Computed values

compound	symmetry	system	theory	remark	result
Cu4AuLa	F-43m, cubic	-	mBEEF	-	density of states within about 0.4 eV of the Fermi energy 0.459 states/eV per atom
Pd8Te	-	(110)-oriented slab, ≈12 Å thick, Pd → Cu substitution at the outermost Pd sites	DFT (PBEsol)	-	mean distance to the closest neighbouring atom 2.601 Å; separation of the outermost nuclei along the surface normal 9.465 Å; substituent–host nearest-neighbor distance in the film 2.527 Å
Ga3CuTi3	C2/m, monoclinic	neutral V_{Ti} center (next to 3 Cu, 6 Ga and 4 Ti), 42-atom supercell, elemental reference states	r²SCAN+SOC	doubtful: it includes the strain energy of another functional's geometry	formation energy E_f 2.18 eV
(110) RhMoTaTi surface	F-43m, cubic	6.6 Å thin film	r2SCAN meta-GGA	-	mean distance to the closest neighbouring atom 2.660 Å; vertical distance between the film's topmost and bottommost nuclei 4.403 Å; minimum nearest-neighbour distance 2.633 Å
Ag2SrTe2	I4/mmm, tetragonal	-	HSE06 hybrid DFT	-	calculated smallest direct gap 1.268 eV; hole effective mass (harmonic mean over directions) 0.413 m0
SnZnMnSe4	Imma, orthorhombic	Al_{Zn} center, 1 in every 4 substituted	PBEsol+DMFT	-	largest paramagnetic-state d-shell local moment at long times 4.481 μ_B; max. d-shell μ_inst 4.525 μ_B
CdMg3O4	Pmn21, orthorhombic	Hg_{Cd} center, 1 in every 4 substituted	r2SCAN meta-GGA	-	energy of substitution 1.88 eV
(001) MnSbTe surface	P21/c, monoclinic	8.9 Å thin film	BEEF-vdW	doubtful	work function φ 4.78 eV
Y6As2PTe3	P-1, triclinic	neutral V_{Y} center (next to 2 As, 1 P and 3 Te), 36-atom supercell, elemental reference states	HSE06 hybrid DFT	doubtful: it includes the strain energy of another functional's geometry	formation energy E_f 2.65 eV
Ag2CuAlSe4	I-4	In substituting for Cu, 1 in 4	DFT (PBEsol)	-	density of states within about 0.4 eV of the Fermi energy 0.532 states/eV per atom
(100) HgCd4SeTe4 surface	Imm2, orthorhombic	9.1 Å thin film	r2SCAN meta-GGA	-	CBM depth below vacuum 3.97 eV
TiIrSi	P31m	neutral Si vacancy (next to 6 Ir and 3 Ti), 27-atom cell	BEEF-vdW	doubtful: the average over energy may be far from the value at the Fermi level itself, and can even change the other way	density of states within about 0.4 eV of the Fermi energy 0.658 states/eV per atom
SnNbZr2S6Te2	Cm, monoclinic	-	PET-MAD-S 1.6 (machine-learned potential)	doubtful: it includes the strain energy of another functional's geometry	ΔHf -1.11 eV/atom
Y4SiSb2	I-42d	Bi substituting for Sb, 1 in 8	HSE06 hybrid DFT	-	density of states within about 0.4 eV of the Fermi energy 0.702 states/eV per atom
(001) VNaF4 surface	P21/c, monoclinic	3.7 Å thin film	r2SCAN meta-GGA	-	net spin moment 0.33 μB/atom
AgPd2Sc4	R-3m, rhombohedral	-	PET-OMat-S (machine-learned potential)	-	second-order elastic constant C44 28.80 GPa; Poisson's ratio (Hill) 0.369; polycrystalline longitudinal sound velocity 4.397 km/s; transverse wave speed cT in a polycrystalline solid 2.001 km/s; Debye temperature derived from elastic moduli 244.7 K